Calculated properties

K₂Li₂ZrTe₄ (C2, #5) by GW (G0W0@r2SCAN) => calculated maximum gap around the Fermi energy 2.833 eV, calculated E_gap (HOMO-LUMO) 2.833 eV
2H-molybdenum(IV) selenide (P6₃/mmc, #194), vanadium-on-Mo substitution, 25% V by HSE06+D3(BJ) (remark: doubtful) => calculated maximum gap around the Fermi energy 0.376 eV [measured: undoped MoSe2 (2H, P63/mmc): band gap = 1.1 eV (indirect)]
GaAl3PSb3 (Amm2), Se substituting for P, 1 in 4 by HSE06 => calculated maximum gap around the Fermi energy 0.613 eV, calculated E_gap (HOMO-LUMO) 0.000 eV
MgCd2HgS4 (I-42m), As substituting for S, 1 in 16 by HSE06 (remark: doubtful: the run may have ended in a false, metastable or unconverged electronic or spin state) => calculated maximum gap around the Fermi energy 0.980 eV, calculated E_gap (HOMO-LUMO) 0.000 eV